{"compound": "Sr2Al6O11", "space_group": "Pnnm", "system": "(001) surface, ending in 2 O (out of AlO4) over Al2O2, from the bulk band edges", "method": "DFT-HSE06", "ionization potential (IP) [eV]": 7.7}
{"compound": "GaAl2As3", "space_group": "Cc", "system": "As vacancy, site 4a at 0.37 0.42 0.12, in the growth that favours it most", "method": "r²SCAN with HSE06 band edges", "remark": "further charges may be stable", "defect formation energy with EF halfway between the VBM and CBM [eV]": 3.20}
{"compound": "Ca5FeSi6O18", "space_group": "P-1", "method": "r²SCAN+U", "V/N [A^3/atom]": 13}
{"compound": "K4B10O15(OH)4", "space_group": "C2/c", "system": "Ge on B's site, site 8f at 0.04 0.34 0.83", "method": "r²SCAN with HSE06 band edges", "trap level Et − Ev (−/+) [eV]": 4.28, "trap depth Ec − Et (−/+) [eV]": 2.73}
{"compound": "rutile TiO2", "system": "nearest-neighbor Mg_Ti–Ga_Ti pair", "method": "DFT-HSE06", "remark": "sensitive to the host's soft mode; Ga_Ti–Mg_Ti(0) may not be converged", "trap level Et − Ev (3−/0) [eV]": 0.38, "trap depth Ec − Et (3−/0) [eV]": 3.00}
{"compound": "cubic MgO2", "method": "DFT-r2SCAN", "distance between nearest oxygen atoms [Å]": 1.49, "distance between the nearest magnesium and oxygen atoms [Å]": 2.08}
{"compound": "Ba2WO3F4", "space_group": "#9", "system": "Vac_Ba migration, ion charge: 2, path: the easiest", "method": "r²SCAN on a learned potential's paths", "barrier height for migration [eV]": 1.34}
{"compound": "BiAl2S4", "space_group": "#126", "system": "N_S, at the defect's most favorable μ limit", "method": "r²SCAN with HSE06 band edges", "remark": "further charges may be stable", "defect formation energy with EF halfway between the VBM and CBM [eV]": 1.86}
{"compound": "Sr5Nb4O15 (10-10) surface", "space_group": "#165", "system": "O-terminated, with Sr2NbO2 beneath, from the bulk band edges", "method": "DFT-HSE06", "ionization potential (IP) [eV]": 6.9}
{"compound": "SrCuScTe2S (130) surface", "space_group": "#63", "system": "Cu-terminated, with SrS beneath, from the bulk band edges", "method": "DFT-HSE06", "ionization potential (IP) [eV]": 4.6}
{"compound": "CsTmCdTe3 (021) surface", "space_group": "#63", "system": "terminated by half a layer of Tm, with Te beneath, from the bulk band edges", "method": "DFT-HSE06", "remark": "4f levels left out", "conduction band minimum below the vacuum level [eV]": 2.1}
{"compound": "chalcopyrite MgSnSb2 (001) surface", "system": "terminated by half a layer of Sb, with MgSn beneath", "method": "r²SCAN+rVV10", "depth of empty surface states below the conduction band minimum [eV]": 0.23, "mean of the two principal surface stresses (tension positive) [N/m]": 0.7}